Computed values

## Cr2AlAs in P2_1, no. 4
SevenNet-l3i5 (machine-learned potential) results
volume: 13.7 A^3/atom

## NbReSi in P-62m, no. 189
MACE-MPA-0 (machine-learned potential) results
volume: 15.0 A^3/atom

## Ga2BP3 in Cc, no. 9
LDA results
volume: 16.4 A^3/atom

## TiSn4S10 in C2/m, no. 12
LDA results
volume: 20.7 A^3/atom

## K4Bi2O5 in Amm2, no. 38
GGA-PBE results
volume: 23.1 A^3/atom

## Heusler VCo2Al
GGA-PBEsol results
volume: 11.5 A^3/atom

## CaFe2PAs in I4mm
GGA-PBEsol results
volume: 14.8 A^3/atom

## NiTeSe in P3m1, no. 156
GGA-PBEsol results
volume: 19.3 A^3/atom

## SnGeSb2Te5 in Cm, no. 8
PET-MAD-S 1.6 (machine-learned potential) results
volume: 32.8 A^3/atom

## GeSi2O6 in C2
GGA-PBE results
volume: 13.7 A^3/atom

## ordered InSe0.5S0.5 in P-3m1, no. 164
PBE+D3(BJ) results
volume: 27.8 A^3/atom

## NiPb3P4 in I-42m, no. 121
GGA-PBE results
volume: 26.1 A^3/atom

## Te5Se in C2
PET-OMat-S+D3(BJ) (machine-learned potential) results
volume: 31.1 A^3/atom

## Bi2TaSbO8 in Immm, no. 71
GGA-PBE results
volume: 14.7 A^3/atom

## CdPbSeTe in P3m1, no. 156
GGA-PBE results
volume: 39.1 A^3/atom

## LuY in R-3m
MACE-MPA-0 (machine-learned potential) results
volume: 30.8 A^3/atom